Computed values

Si, complex of the H interstitial and a substitutional Se dopant (H_i–Se_Si), charge 0, spin 1/2, about C3v symmetry, nucleus: Se with 3 Si at 2.45 Å, part of the defect, 2.45 Å from the atom with the most spin
functional: HSE06 hybrid DFT
remark: the cell is far too small for this state; the isotropic part lacks core polarization; in a test radical the isotropic part was over 25% off the all-electron value
principal value of A(⁷⁷Se) with the smallest absolute value: 853 MHz
principal value of A(⁷⁷Se) of intermediate magnitude: 853 MHz
selenium-77 hyperfine interaction tensor eigenvalue with the largest absolute value: 912 MHz